DFT results

Task: estimate the DFT (r2SCAN) result for a complex of an indium-site vacancy and the hydrogen interstitial in CuAu-type InGaAs₂ (In and Ga in alternate (001) planes (the real alloy is mostly random), charge -1, Cs symmetry, atom: the defect's H, with 1 As as neighbours).
Answer: H − D isotopic difference in harmonic zero-point vibrational energy (ZPVE) 58 meV